Calculated properties

| crystal | space group | case | theory | total net spin on carbon atoms [electrons] | total net spin on ruthenium atoms [electrons] | total net spin on silicon atoms [electrons] |
|---|---|---|---|---|---|---|
| 4H-silicon carbide | P6₃mc | ruthenium at an interstitial site, 4H phase, +1 charge state, spin-1/2 state, near-Cs symmetry | r²SCAN on HSE06 geometries | 0.18 | 0.51 | 0.31 |